Computed values

ZrNi3Zn2 (P-3m1) | HSEsol | calculated bandgap: 0.00 eV
AuSnInSe3 (Cmcm) | r²SCAN | formation energy from the elements: -0.45 eV/atom
MgCdZn3Te5 (Cm) | HISS+SOC | calculated minimum direct band gap: 2.203 eV
Ba2CuGa3Ge4 (P-4m2) | HSE | formation energy from the elements: -0.38 eV/atom
Sr2MgPt2Sn3 (Cm), Bi substituting for Sn (site 3 of 3), 1 in 12 | HSE | ΔE_sub: 0.42 eV
Ca2AuGa (P4/mmm) | revTPSS | DOS within ~0.4 eV of E_F: 0.565 states/eV per atom
TaNiGe (P-62m), neutral Ge-site vacancy (V_Ge) (next to 3 Ni and 6 Ta), simulation box of 27 atoms | GGA-PBEsol | DOS within ~0.4 eV of E_F: 0.733 states/eV per atom
YGaI4 (C2/m), neutral I vacancy (next to 2 Ga and 1 Y), 36-atom cell, from the pure elements | HSE (remark: doubtful: it includes the strain energy of another functional's geometry) | defect formation energy: 2.91 eV
Nb5Pd4As4 (I4/m), (1 1 0) face, film 7.4 angstroms in thickness | HSE (remark: doubtful: it includes the strain energy of another functional's geometry) | E_surf: 1.36 J/m^2
Hf2Sn2Ge4SO15 (Cm), middle pair | GGA-PBEsol | calculated largest spacing between adjacent energy levels near the Fermi level: 0.625 eV | calculated ε(lowest unoccupied) − ε(highest occupied): 0.625 eV
Co4Ni3 (P63/m) | MEAM (force field) | bulk elastic modulus: 205 GPa
Co2Al3 (I4/mmm), (0 0 1) face, film 14.1 angstroms in thickness | DFT-LDA (remark: doubtful: it includes the strain energy of another functional's geometry) | E_surf: 1.63 J/m^2